DFT results

r2SCAN run on W3O4Cl8 [#1] finished: formation energy = -1.54 eV atom⁻¹
r2SCAN+rVV10 run on Ba2CeTa2N6 [#139] finished: formation energy = -1.55 eV atom⁻¹
r2SCAN run on ScAl [#123] finished: formation energy = -0.47 eV atom⁻¹
r2SCAN run on ScCo2C2 [#139] finished: formation energy = -0.09 eV atom⁻¹
r2SCAN+rVV10 run on Tl2PbSnTe4 [#121] finished: formation energy = -0.34 eV atom⁻¹
PBE run on HoLuPt [#189] finished: formation energy = -0.92 eV atom⁻¹
PBE run on RhPS [#31] finished: formation energy = -0.72 eV atom⁻¹
r2SCAN run on Na2Ni3S4 [Immm] finished: formation energy = -0.71 eV atom⁻¹